Simulation summary

[HSE06+D3(BJ)] C2H9N4O4P (space group Cc) (remark: doubtful): me* = 2.96 m₀
[DFT-r2SCAN] HgPb5S6 (space group C2/m), -1.6% biaxial strain in the (001) plane: me* = 0.22 m₀
[DFT-PBEsol] S7SeSn3Zr (space group R3m): me* = 0.43 m₀
[DFT (LDA)] Ag4SiGeS6 (space group Cm), at 6 GPa: me* = 0.25 m₀
[GLLB-SC] Be3Pb3S2Se4 (space group Cm), +1.5% uniaxial strain along [010], other dimensions held (remark: doubtful): me* = 1.14 m₀
[rSCAN] Au2Cs4PSb (space group Amm2): me* = 0.48 m₀
[rev-vdW-DF2] MgGeO3 (space group P4mm): me* = 0.24 m₀
[rSCAN] Ca2SSb2Sr2 (space group I4/mmm): me* = 0.28 m₀
[DFT-PBEsol] HfIrLiSn (space group F-43m) (remark: doubtful): me* = 6.76 m₀
[r2SCAN+D3(BJ)] C4H8CuN2O4 (space group P2_1/c), at 6 GPa (remark: doubtful): me* = 3.06 m₀
[DFT-PBEsol] C5Si4Sn (space group R3m): me* = 0.33 m₀
[DFT-HSE06] C2GeSi (space group P3m1), at 8 GPa (remark: doubtful: the result may have an error that comes from the set-up or the analysis): me* = 0.41 m₀
[DFT-r2SCAN] AlGa5P2Sb4 (space group C2), -2.4% biaxial strain in the (001) plane, other dimensions held: me* = 0.15 m₀
[TPSS] GeHf2O8Si (space group P2/m), on the lattice of Hf2SnSiO8: me* = 0.39 m₀
[DFT (LDA)] Ba2LaSbO6 (space group R-3), -1.5% biaxial strain in the (0001) plane, other dimensions held: me* = 0.62 m₀
[DFT-r2SCAN] As2Br3Fe2N3 (space group P1) (remark: doubtful): me* = 0.51 m₀